Simulation summary

Compound	Theory	Remark	ΔE_form, energy zero set by solid Mo and CH4, H2O, NH3 and H2 gases [eV]
MoCp(CO)(NO) adsorbed on Mo(110)	r2SCAN+rVV10//rev-vdW-DF2	the same calculation in rev-vdW-DF2 missed its lab check	5.64